crystal; system; functional; remark; infrared band strength per cell for out-of-plane polarisation [km/mol]
amorphous SiO2 with 4.1 OH per nm²; "band of the antisymmetric C-H stretch of CH3 bonded to O (the lower in wavenumber of 2 such; one mode per cell) at the reacting site after the step O-H* + O-Hf(OMe)3* → (O)2Hf(OMe)2* + MeOH (earlier: Hf(OMe)4 monomer binds at O-H and loses OMe as MeOH), 1.5 nm² cell"; PBEsol; "not checked against measurements; one small patch, and a learned potential made the glass; the product may have lower forms"; 24
Si(111), with one OH on each top Si atom; band of the O-H stretch of OH bonded to Si (one mode per cell) at the reacting site after the step O-H* + MoO2Cl2 → O-MoO2Cl* + HCl, 1.2 nm² cell; PBEsol; "not checked against measurements; an idealized termination; the product may have lower forms"; 9.1
β-Si3N4(0001) with 6.0 NH2 and 6.0 NH per nm²; "band of the wag of CH2 bonded to C and Si (mixed with the bend of NH bonded to two Si; one mode per cell) at the reacting site after the step N-H* + Si(nPr)(OMe)3 → N-Si(nPr)(OMe)2* + MeOH, 1.5 nm² cell"; rev-vdW-DF2; "not checked against measurements; the product may have lower forms"; 20
Ru(0001) (clean); band of the W-Cl stretch of Cl bonded to W (one mode per cell) at the reacting site after the step WCl4* → WCl3* + Cl* (earlier: WCl5 dissociates at its bond to Cl), 1.0 nm² surface cell; PBEsol; "not checked against measurements; the product may have lower forms"; 26